DFT results

[DFT (r2SCAN)] (11-20)-oriented delafossite PtCoO2 surface, 8.4 Å film: near-Fermi-level density of states (DOS, window half-width ≈ 0.2 eV) = 0.350 states/eV per atom, spin polarisation near the Fermi level = 39.60 %, largest atomic spin magnetic moment = 2.218 Bohr magnetons
[DFT (r2SCAN)] NbO in Pm-3m: near-Fermi-level density of states (DOS, window half-width ≈ 0.2 eV) = 0.333 states/eV per atom
[DFT (r2SCAN)] (010)-oriented TaIrSi surface in #62, 5.7 Å film: near-Fermi-level density of states (DOS, window half-width ≈ 0.2 eV) = 0.562 states/eV per atom
[WC] (100)-oriented LiFeP surface in #129, 9.1 Å film (remark: doubtful): near-Fermi-level density of states (DOS, window half-width ≈ 0.2 eV) = 0.652 states/eV per atom
[DFT-PBE] (10-10)-oriented alpha-Co surface, 8.6 Å film: near-Fermi-level density of states (DOS, window half-width ≈ 0.2 eV) = 0.981 states/eV per atom, spin polarisation near the Fermi level = -69.76 %, largest atomic spin magnetic moment = 1.796 Bohr magnetons
[DFT (LDA)] RuAl, (110) slab, about 12 Å thick: near-Fermi-level density of states (DOS, window half-width ≈ 0.2 eV) = 0.889 states/eV per atom
[DFT-PBE] FeB-type TiSi in Pnma, (100) surface, 9.8 Å film: near-Fermi-level density of states (DOS, window half-width ≈ 0.2 eV) = 0.586 states/eV per atom
[DFT-PBEsol] (001)-oriented MoCo2B4 surface in #71, 6.2 Å film: near-Fermi-level density of states (DOS, window half-width ≈ 0.2 eV) = 0.645 states/eV per atom